First-principles data

We ran rev-vdW-DF2//r2SCAN+rVV10 on H2 adsorbed on amorphous HfO2 with 6.7 OH per nm², carrying the product of O-H* + MoCp2H2 → O-MoH(C5H5)2* + H2 (1.19 nm² cell) (remark: not checked against measurements; one patch of a glass that a learned potential made; the reference surface relaxed to a lower form) and found that its molecular adsorption energy (negative if bound) is -0.11 eV.

We ran rev-vdW-DF2//r2SCAN+rVV10 on the reaction O-H* + ZrCp(NMe2)3 → O-Zr(C5H5)(NMe2)2* + HNMe2 (ZrCp(NMe2)3 = (cyclopentadienyl)tris(dimethylamido)zirconium) at a full inhibitor layer of (dimethylamino)trimethylsilane (bound by SiMe3(NMe2) + H* → SiC3H9* + C2H7N; 2.8 per nm²), less one molecule per cell, on amorphous SiO2 with 4.1 OH per nm² (1.45 nm² cell) (remark: not checked against measurements; an unconfirmed saddle; one patch of a glass that a learned potential made; the slab has a lower form) and found that its ΔE‡ relative to the separated reactants is -0.47 eV and its reaction barrier from the adsorbed state is 0.23 eV.

When MoCl5 adsorbed on a full inhibitor layer of aniline (bound by aniline → C6H6N* + ½ H2; 3.7 per nm²), less one molecule per cell, on bare Cu(110) (1.08 nm² cell) is calculated with r2SCAN+rVV10 (remark: not checked against measurements), the molecular adsorption energy (negative if bound) is -3.88 eV.

When the reaction Ru(EtCp)2 → C14H17Ru* + H* (by C-H scission, on the surface's metal atoms; Ru(EtCp)2 = bis(ethylcyclopentadienyl)ruthenium) at a full inhibitor layer of pentanenitrile (bound by BuCN → C5H8N* + ½ H2; 2.8 per nm²), less one molecule per cell, on clean TiN (100) facet (1.78 nm² cell, gas at 10 Pa) is calculated with transition-state theory on optB88-vdW//r2SCAN+rVV10 (remark: not checked against measurements; its electronic state is in doubt; no saddle was found; the products lie above the transition state; with estimated vibrations), the lg of the reactive collision probability at the surface at 250 °C is -4.1.

We ran r2SCAN+rVV10 on WF6 adsorbed on a full inhibitor layer of aniline (bound by aniline → C6H6N* + ½ H2; 2.7 per nm²), less one molecule per cell, on clean tungsten (110) surface (1.48 nm² cell) and found that its d_min(F_molecule–W_surface) is 2.06 Å, its vertical distance of the precursor's W above the undisturbed layer's highest heavy atom is 0.1 Å and its net Bader charge of the adsorbed molecule is -1.90 e.

When the reaction Ru(acac)3 → Ru(acac)2* + acac* (Ru(acac)3 = tris(acetylacetonato)ruthenium) at a full inhibitor layer of acetic acid (bound by AcOH → C2H3O2* + ½ H2; 7.6 per nm²), less one molecule per cell, on clean ruthenium (0001) surface (1.57 nm² cell) is calculated with r2SCAN+rVV10 (remark: not checked against measurements; a surface atom is drawn up, over an unknown barrier; from a constrained structure, not a true saddle), the ΔE‡ relative to the separated reactants is 5.35 eV, the reaction barrier from the adsorbed state is 6.47 eV and the ΔE‡ shift of the TS level by the inhibitor (inhibited − uninhibited, best site on each) is 9.35 eV.

We ran transition-state theory on r2SCAN+rVV10 on the reaction C2H5S* → C2H5* + S* at a full inhibitor layer of diethyl disulfide (bound by Et2S2 → 2 C2H5S*; 2.6 per nm²) on clean molybdenum (110) surface (1.54 nm² cell) (remark: this method missed its lab check on layers' densities and losses; the loss may only thin the layer; the product can fall back, so it assumes a further step that takes 1 s; the products may lie far above their lowest places; with estimated vibrations) and found that its common logarithm of the net per-site reaction rate in s⁻¹ at 150 °C, competition from other reactions ignored is 7.8, its common logarithm of the net per-site reaction rate in s⁻¹ at 250 °C, competition from other reactions ignored is 7.6, its common logarithm of the net per-site reaction rate in s⁻¹ at 350 °C, competition from other reactions ignored is 6.4 and its common logarithm of the net per-site reaction rate in s⁻¹ at 450 °C, competition from other reactions ignored is 5.5.